{"compound": "TiSiN2O", "space_group": "Cc", "method": "DFT-PBEsol", "elastic Debye temperature [K]": 545.8}
{"compound": "NiScYZn", "space_group": "F-43m, cubic", "method": "DFT-PBEsol", "elastic Debye temperature [K]": 251.4}
{"compound": "LaAuGe2", "space_group": "R-3m", "method": "hybrid DFT (HSE06)", "elastic Debye temperature [K]": 218.3}
{"compound": "HfNb3", "space_group": "Fm-3m, cubic", "method": "DFT-PBEsol", "elastic Debye temperature [K]": 216.0}
{"compound": "Ba3SiSeS3O", "space_group": "R3m", "method": "MACE-MPA-0 (machine-learned potential)", "elastic Debye temperature [K]": 224.2}
{"compound": "BeZnS2", "space_group": "Pmc21", "method": "PET-OMat-S+D3(BJ) (machine-learned potential)", "elastic Debye temperature [K]": 470.0}
{"compound": "CCdHf2", "space_group": "R3m, rhombohedral", "method": "DFT-PBEsol", "elastic Debye temperature [K]": 238.5}
{"compound": "AlNiRuTi", "space_group": "P4mm, tetragonal", "method": "DFT-PBEsol", "elastic Debye temperature [K]": 508.8}
{"compound": "Rh2SiZn", "space_group": "P4/mmm, tetragonal", "method": "DFT-PBEsol", "elastic Debye temperature [K]": 400.3}
{"compound": "Si4TiZr3", "space_group": "Pm, monoclinic", "method": "DFT-PBEsol", "elastic Debye temperature [K]": 553.1}
{"compound": "MgIn2Se2Te2", "space_group": "C2", "method": "DFT-PBEsol", "elastic Debye temperature [K]": 173.8}
{"compound": "F2INbO4", "space_group": "P1, triclinic", "method": "SevenNet-0+D3(BJ) (machine-learned potential)", "elastic Debye temperature [K]": 276.4}
{"compound": "Ba2Pd3Ga", "space_group": "Pmm2", "method": "DFT-PBEsol", "elastic Debye temperature [K]": 183.8}
{"compound": "CuKS", "space_group": "P-6m2, hexagonal", "method": "SG4", "elastic Debye temperature [K]": 341.5}
{"compound": "AgBa2LiSb2", "space_group": "P-6m2, hexagonal", "method": "DFT-PBEsol", "elastic Debye temperature [K]": 230.6}
{"compound": "Al6O12Te", "space_group": "R-3, rhombohedral", "method": "DFT-PBEsol", "elastic Debye temperature [K]": 795.2}
{"compound": "CaCsFH2", "space_group": "P4/mmm, tetragonal", "method": "DFT-PBEsol", "elastic Debye temperature [K]": 323.8}
{"compound": "NbNi2", "space_group": "Cmcm, orthorhombic", "method": "DFT-PBEsol", "elastic Debye temperature [K]": 377.9}
{"compound": "FLu2NSe", "space_group": "C2/m, monoclinic", "method": "PET-MAD-S 1.6 (machine-learned potential)", "elastic Debye temperature [K]": 285.3}
{"compound": "Au3Zn", "space_group": "P-6m2", "method": "optB86b-vdW", "elastic Debye temperature [K]": 163.3}
{"compound": "FeMo3V4", "space_group": "Fmmm, orthorhombic", "method": "hybrid DFT (HSE06)", "elastic Debye temperature [K]": 484.1}
{"compound": "Zn4Se3Te", "space_group": "P3m1", "method": "DFT-PBEsol", "elastic Debye temperature [K]": 255.2}
{"compound": "Al6Fe4IrRu", "space_group": "I4/mmm, tetragonal", "method": "SevenNet-l3i5 (machine-learned potential)", "elastic Debye temperature [K]": 517.4}
{"compound": "Cu2HfPt", "space_group": "P4/mmm, tetragonal", "method": "DFT-PBEsol", "elastic Debye temperature [K]": 210.4}
{"compound": "Al2InNP2", "space_group": "Cm, monoclinic", "method": "SevenNet-0 (machine-learned potential)", "elastic Debye temperature [K]": 384.5}
{"compound": "Al2LiNbO6", "space_group": "R3, rhombohedral", "method": "DFT-PBEsol", "elastic Debye temperature [K]": 687.1}
{"compound": "Ga3N5Y2", "space_group": "Imm2, orthorhombic", "method": "DFT-PBEsol", "elastic Debye temperature [K]": 500.4, "hole mass (harmonic mean over directions) [m_e]": 0.777}
{"compound": "CuIr", "space_group": "P4/nmm, tetragonal", "method": "optB86b-vdW", "elastic Debye temperature [K]": 362.7}
{"compound": "MgPt2Ga", "space_group": "I4/mmm", "method": "DFT-PBEsol", "elastic Debye temperature [K]": 289.5}
{"compound": "Al2As3Ga2Sb", "space_group": "Amm2, orthorhombic", "method": "DFT-PBEsol", "elastic Debye temperature [K]": 320.9}
{"compound": "AgNi2Ta", "space_group": "I4/mmm, tetragonal", "method": "DFT-PBEsol", "elastic Debye temperature [K]": 282.3}
{"compound": "Ba2Mg2OP2", "space_group": "I4/mmm, tetragonal", "method": "hybrid DFT (HSE06)", "elastic Debye temperature [K]": 333.1}